{"formula": "InSbTe3", "sg": "R3m, No. 160", "case": "(0001) surface", "xc": "r²SCAN+rVV10", "surface energy σ [J/m^2]": 0.2}
{"formula": "Cs2TiSe4", "sg": "C2/m, No. 12", "case": "(001) surface", "xc": "r²SCAN+rVV10", "surface energy σ [J/m^2]": 0.2}
{"formula": "CoBe2", "sg": "Cmcm, No. 63", "case": "(021) surface, no spin", "xc": "r2SCAN", "surface energy σ [J/m^2]": 2.5}
{"formula": "NbRuB", "sg": "Pmma, No. 51", "case": "(100) surface", "xc": "r2SCAN", "surface energy σ [J/m^2]": 3.0}